Compound, Symmetry, System, Functional, Remark, Result
Li₂Rb₂Te₄Zr, No. 21, -, r²SCAN, -, formation energy from the elements -1.23 eV/atom
Cd₄Hg₂S₃Se₃, No. 8, -, LDA, doubtful: it includes the strain energy of another functional's geometry, formation energy from the elements -0.45 eV/atom
Br₂Cl₄Cs₂Pb, No. 139, -, LDA, -, elastic stiffness constant C33 26.22 GPa; elastic stiffness constant C44 13.44 GPa; VRH Poisson's ratio 0.292; longitudinal sound speed in the polycrystalline material 2.597 km/s; polycrystalline shear wave velocity 1.407 km/s; Debye temperature derived from elastic moduli 150.5 K
BaGeSnSr, No. 38, -, PBEsol, -, K0 35 GPa
Fe₂LaSi₂, No. 139, -, BLYP, -, mean density of states in a window of roughly ±0.2 eV centred on EF 0.697 states/eV per atom
Ca₂PdRh, No. 225, -, r²SCAN, -, D_calc 5.902 g/cm^3; average nearest-neighbour interatomic distance 2.980 angstrom; lattice parameter along the a axis 6.881 angstrom; average distance from the Rh site to its 8 nearest neighbors 2.980 angstrom
Ag₂NiRu, No. 225, -, PET-OMat-S (machine-learned potential), -, elastic stiffness constant C11 121.8 GPa; elastic stiffness constant C12 144.4 GPa; elastic stiffness constant C44 85.55 GPa
Au3Ag2In, P-6m2, +2.25% shear strain between [11-20] and [0001], PBEsol, -, mean density of states in a window of roughly ±0.2 eV centred on EF 0.279 states/eV per atom; strain energy 1.176 meV per atom; τ_shear 0.841 GPa
SiTaTi, No. 189, -, PET-OMat-S (machine-learned potential), -, formation energy from the elements -0.63 eV/atom
CrNb2CN2, Immm, +1.5% biaxial strain in the (010) plane, r²SCAN, -, lattice parameter along the a axis 3.133 angstrom; lattice parameter b 4.303 angstrom; length of lattice vector c 9.467 angstrom; D_calc 7.230 g/cm^3; average nearest-neighbour interatomic distance 2.152 angstrom; minimum first-shell coordination distance d_min of Nb 2.152 angstrom
SrBaBr2, R-3m, -, r2SCAN-L, -, volume per atom 46.7 Å³ per atom
GeLiRhTi, No. 216, -, PBEsol, doubtful: two programs disagree under PBEsol, reciprocal of the direction-averaged inverse hole effective mass 1.057 mₑ
ZnCd3SSe2Te, P1, -, r²SCAN, -, effective mass of electrons 0.11 mₑ
Ag₈F₆S, No. 148, +1% biaxial strain in the (10-10) plane, PBEsol, -, strain energy 0.318 meV per atom; mean in-plane normal stress in the tension-positive convention 0.320 GPa
I₆K₃RbTl₂, No. 5, -, r²SCAN, -, formation energy from the elements -1.51 eV/atom
MnMoS4, P2/m, -, HSE06, -, calculated energy gap 0.00 eV